{"formula": "fluorinated monoclinic HfO2(001), with 7.6 bridging F per nm²", "case": "surface Hf atom (bonded to 5 O and 2 F, and to F of the adsorbate; 1.3 Å below the adsorbate-free surface's top heavy atom) beside reacted NF3 (split into NO (with O from the slab, with no bond to the surface) and 3 × F (on Hf)), coverage 0.95 per nm²", "xc": "PBEsol ΔSCF on r²SCAN+rVV10 geometries", "remark": "its lab check passed, but had no case like this; one of several forms of this termination; the surface is metastable, as it has a lower form; its calibration, in a metal, may not carry over; other products may be lower; less sure for a transition metal in a compound", "Hf 4f7/2 core-level binding energy (CLBE, from the surface's pre-adsorption vacuum level, aligned to one measured peak) [eV]": 22.60}